Calculated properties

* hcp Hf, (20-21) slab: r²SCAN work function 3.8 eV; vs experiment: Hf (P63/mmc): work function 3.9 eV (commercially pure, 0.2-3% Zr)
* Tl2HgSiSe4 (space group I-42m): r²SCAN volume 28 Å³/atom